Computed values

Compound	Case	Theory	Remark	Permeation energy barrier ΔE_perm (top of the easiest pathway through the glass, with the free gas as zero) [eV]	Ea for diffusion (highest transition state on the easiest route through the glass vs. the most stable site) [eV]
low-density SiO2 glass	one HCl molecule, at the bottleneck of one simulation cell, within a ring of 9 Si and 9 O, centered 2.72 Å from the nearest atom of the unperturbed glass, shortest contact H···O 2.71 Å	rev-vdW-DF2 on r2SCAN+rVV10 geometries	not checked against measurements; the glass is a bond-switching model; the top is approximate, as no saddle converged	-0.06	0.30
porous OSG low-k dielectric (SiCOH) with Si:CH3 = 3:2 (represented by Si27C18O45H54)	one N2 molecule, single-cell bottleneck, center-to-nearest-atom distance 2.56 Å in the pristine glass, closest approach 2.81 Å between N and H	r2SCAN on r2SCAN+rVV10 geometries	not checked against measurements; the glass is a bond-switching model; a lower path may be missing; the top is approximate, as no saddle converged	0.00	0.09